Calculated properties

DFT (PBEsol) run on Ba₂ScTaO₆ [P4/mmm], neutral native O interstitial, 40-atom host supercell, chemical potentials taken from the elemental phases finished: defect formation energy = 0.66 eV
r2SCAN meta-GGA run on Mn₂Rh₉Cu [P4/mmm], neutral Mn antisite on the Cu site, 48-atom host supercell, chemical potentials taken from the elemental phases finished: defect formation energy = -1.01 eV
r2SCAN+rVV10 run on ordered W₁.₅Mo₀.₅Cr [P4/mmm] finished: volume = 14.3 Å³ per atom
SevenNet-0 (machine-learned potential) run on K₂InGaTe₄ [I-4] finished: volume = 39.8 Å³ per atom